Calculated properties

transition-state theory on rev-vdW-DF2//r2SCAN+rVV10 (no better than guessing on published processes) run on bare Mo(110) surface versus an amorphous Si3N4 surface with 4.3 NH2 per nm² and 4.3 NH per nm², initial uptake of tricarbonyl(cycloheptatriene)molybdenum after the inhibitor butanal (100 Pa; a full layer wherever it stays), precursor supplied at 10 Pa (remark: this method missed its lab check on sticking probabilities; first steps on ideal surfaces, not a film's selectivity; one patch of a glass that a learned potential made; the slab has a lower form; this approach missed its lab check on selectivity; uptake on Mo(110) may be too low) finished: lg of the substrate-to-substrate uptake rate ratio, Mo(110) divided by Si3N4, T = 150 °C = -35.8, lg of the substrate-to-substrate uptake rate ratio, Mo(110) divided by Si3N4, T = 250 °C = -29.5, lg of the substrate-to-substrate uptake rate ratio, Mo(110) divided by Si3N4, T = 350 °C = -25.2